Task: estimate the MACE-MPA-0 (machine-learned potential) result for Hf<sub>2</sub>Zr<sub>2</sub>CoRuSi<sub>4</sub> [Cm].
Answer: shear modulus (VRH average) 90.65 GPa, VRH-averaged elastic modulus E 228.3 GPa, maximum zone-centre phonon frequency ω<sub>max</sub> of the modelled cell 412.2 cm^-1, mixing energy relative to HfZrCoSi<sub>2</sub> and HfZrRuSi<sub>2</sub> in the C2/m structure 6.927 meV atom⁻¹, Voigt-Reuss-Hill Poisson ratio ν<sub>VRH</sub> 0.259 and polycrystalline longitudinal sound velocity 5.798 km s⁻¹

Task: estimate the MACE-MPA-0 (machine-learned potential) result for Co<sub>2</sub>Al<sub>3</sub> [R-3m].
Answer: shear modulus (VRH average) 55.41 GPa, VRH-averaged elastic modulus E 145.4 GPa, second-order elastic constant C<sub>11</sub> 196.0 GPa, second-order elastic constant C<sub>12</sub> 94.00 GPa, second-order elastic constant C<sub>13</sub> 73.42 GPa and second-order elastic constant C<sub>33</sub> 295.7 GPa

Task: estimate the PET-MAD-S 1.6 (machine-learned potential) result for V<sub>2</sub>Pd<sub>2</sub>C [R-3m].
Answer: shear modulus (VRH average) 73.00 GPa, VRH-averaged elastic modulus E 193.5 GPa, second-order elastic constant C<sub>11</sub> 282.0 GPa, second-order elastic constant C<sub>12</sub> 109.6 GPa, second-order elastic constant C<sub>13</sub> 137.9 GPa and second-order elastic constant C<sub>33</sub> 340.2 GPa

Task: estimate the Stillinger-Weber (force field) result for Hg6ZnCd5Se4Te8 [Fmm2].
Answer: shear modulus (VRH average) 19.11 GPa, VRH-averaged elastic modulus E 50.45 GPa, maximum zone-centre phonon frequency ω<sub>max</sub> of the modelled cell 280.4 cm^-1, mixing energy relative to Hg<sub>3</sub>Zn<sub>3</sub>Se<sub>2</sub>Te<sub>4</sub> and Hg<sub>3</sub>Cd<sub>3</sub>Se<sub>2</sub>Te<sub>4</sub> in the Pmm2 structure 1.529 meV atom⁻¹, Voigt-Reuss-Hill Poisson ratio ν<sub>VRH</sub> 0.320 and polycrystalline longitudinal sound velocity 3.208 km s⁻¹

Q: What does PET-OMat-S (machine-learned potential) give for Fe<sub>6</sub>MnCo<sub>2</sub> [R-3]?
A: The shear modulus (VRH average) is 85.69 GPa, the VRH-averaged elastic modulus E is 216.1 GPa, the maximum zone-centre phonon frequency ω<sub>max</sub> of the modelled cell is 292.2 cm^-1, the mixing energy relative to Fe<sub>2</sub>Co and Fe<sub>2</sub>Mn in the P-3m1 structure is 2.200 meV atom⁻¹, the Voigt-Reuss-Hill Poisson ratio ν<sub>VRH</sub> is 0.261 and the polycrystalline longitudinal sound velocity is 5.689 km s⁻¹.

Q: What does BEEF-vdW give for Ba2AuO2I [R-3m]?
A: The shear modulus (VRH average) is 13.23 GPa, the VRH-averaged elastic modulus E is 35.26 GPa, the second-order elastic constant C<sub>11</sub> is 57.68 GPa, the second-order elastic constant C<sub>12</sub> is 29.23 GPa and the second-order elastic constant C<sub>13</sub> is 21.14 GPa.

Q: What does PET-OMat-S (machine-learned potential) give for La<sub>3</sub>Mn<sub>4</sub>Sn<sub>4</sub> [Immm] (remark: not the ground state)?
A: The shear modulus (VRH average) is 32.33 GPa, the VRH-averaged elastic modulus E is 81.47 GPa, the Voigt-Reuss-Hill Poisson ratio ν<sub>VRH</sub> is 0.260, the polycrystalline longitudinal sound velocity is 3.807 km s⁻¹, the transverse sound velocity v<sub>t</sub> of the polycrystalline aggregate is 2.167 km s⁻¹ and the elastic Debye temperature θ<sub>D</sub> is 247.4 K.

Task: estimate the PET-OMAD-S (machine-learned potential) result for monoclinic IrPt2Rh3Ru [Cm].
Answer: shear modulus (VRH average) 173.5 GPa, VRH-averaged elastic modulus E 438.5 GPa, maximum zone-centre phonon frequency ω<sub>max</sub> of the modelled cell 220.3 cm^-1, mixing energy relative to Ru<sub>2</sub>Rh<sub>3</sub>Pt<sub>2</sub> and Ir<sub>2</sub>Rh<sub>3</sub>Pt<sub>2</sub> in the C2/m structure -4.844 meV atom⁻¹, Voigt-Reuss-Hill Poisson ratio ν<sub>VRH</sub> 0.264 and polycrystalline longitudinal sound velocity 5.660 km s⁻¹